Compound & Space group & System & Theory & Remark & Formation energy per atom [eV atom⁻¹] \\
\hline
orthorhombic titanium sulfide TiS5 & Cmcm, no. 63 & nanosheet, 1 monolayer & HSE06+D3(BJ) & - & -0.68 \\
triclinic Pt-Cu compound Pt2Cu13 & P-1, no. 2 & - & rev-vdW-DF2 & doubtful: it includes the strain energy of another functional's geometry & -0.05 \\
monoclinic HfTaSe2Te2 & Cm, no. 8 & - & HSE06+D3(BJ) & doubtful: it includes the strain energy of another functional's geometry & -0.89 \\
monoclinic Ba-Sr-Au compound Ba4SrAu & P21/m, no. 11 & - & MS0 & doubtful: it includes the strain energy of another functional's geometry & -0.23 \\